Crystal	Space group	Case	lab value	Method	Remark	Mean electron effective mass [m_e]
LaAs3O8	Cm, no. 8	at 3 GPa	-	PBEsol	-	1.30
LaYGa2O6 (lanthanum yttrium gallium oxide)	P4/mmm, no. 123	at 3 GPa	-	PBEsol	-	0.52
InAlO3	P63/mmc	at 3 GPa	-	PBE	-	0.28
ordered Sc0.6In0.4N	I4/mmm, no. 139	-	-	PBE	-	0.31
LiGaC	P63/mmc	-	-	PBE	-	0.27
Y2In3N5 (yttrium indium nitride)	I4/mmm, no. 139	-	-	PBEsol	-	0.17
SiO2	Fd-3m, no. 227	-	SiO2 (amorphous): electron mass = 0.5 m_e (film, tunnelling effective mass, thermally grown thin oxide, Fowler-Nordheim tunnelling)	PBEsol	-	0.58
Cu2InAlO4	C2/m	-0.5% biaxial strain in the (010) plane	-	PBE+U+D3	-	0.47
NaSbF6	Fm-3m	-0.8% uniaxial strain along [110]	-	RPBE	-	0.97
ordered Sn0.5Si0.5O2	Cc, no. 9	-	-	PBE	-	0.59
Y3NbO7 (yttrium niobium oxide)	Cmmm, no. 65	at 20 GPa	-	PBE	doubtful	0.92
LaTaO4 (lanthanum tantalum oxide)	P-4m2, no. 115	on the lattice of LuTaO4	-	AM05	-	0.71
AlB3N4	Imm2	-	-	LDA	-	0.64
cubic CaHfO3	-	-	-	MS2	-	0.50
Mg5ZnS6 (magnesium zinc sulfide)	Cmmm, no. 65	-	-	r²SCAN	doubtful	0.43
sinoite (Si2N2O)	-	-2.4% biaxial strain in the (001) plane, other dimensions held	-	PBEsol	-	0.46
WMoTe4	P-6m2	-	-	PBE	-	0.49
CaCd2P2 (calcium cadmium phosphide)	P-3m1, no. 164	-1% biaxial strain in the (0001) plane	-	GLLB-SC	-	0.19
MgZn5O6 (magnesium zinc oxide)	R3, no. 146	-	-	vdW-DF-cx	-	0.19
soda niter (NaNO3)	-	-0.75% biaxial strain in the (11-20) plane	-	PBE	doubtful: the differences between the cells may be largely numerical noise or rounding	2.43
In2GaAlSe6	Cm	-	-	PBE+D3	-	0.16
GeSiC2	P-6m2	+1% uniaxial strain along [0001]	-	PBEsol+D3(BJ)-ATM	-	0.36
n = 2 Ruddlesden–Popper Sr3Ti2O7	-	-1% biaxial strain in the (001) plane	-	AM05	-	0.57
Ba2ZnTeO6	Fm-3m, no. 225	+1% biaxial strain in the (001) plane	-	BLYP	-	0.19
CsSrBr3	Pnma	-	-	LDA	-	0.31
B4AsSb3	P-4m2, no. 115	-	-	PBE	-	0.34
ordered Sn0.5Ge0.5O	P4mm, no. 99	-	-	PBE	-	0.28
Ga2Al2GeO8	C2/m	+1% uniaxial strain along [010]	-	r2SCAN+rVV10	-	0.35
Zr2HfTiO8 (zirconium hafnium titanium oxide)	Immm, no. 71	+1.6% biaxial strain in the (001) plane	-	PBEsol	doubtful	1.29
LiTaO3	R-3c	-	-	AM05	doubtful	0.60
CuSbC2O6	R-3, no. 148	at 1.5 GPa	-	PBEsol	doubtful	1.65
WMoS2Se2	Pm, no. 6	-1% biaxial strain in the (001) plane	-	GFN1-xTB (tight binding)	-	0.75